Calculations on η2-AlCu (C2/m) with DFT-LDA yield a lattice constant a of 11.83 Å, a lattice constant b of 4.015 Å and a lattice constant c of 6.765 Å.

Calculations on a Ni dopant on a Pt site (next to 8 Co, 2 Pd and 2 Pt) in Co4Pt3Pd (Cmmm, No. 65) (doped with 16.7% nickel) with DFT (PBEsol) yield a lattice constant a of 5.276 Å, a lattice constant b of 14.52 Å, a lattice constant c of 2.628 Å, a mean distance from the doped site to its 12 nearest neighbours of 2.564 Å and a change in volume per atom of -2.084 %.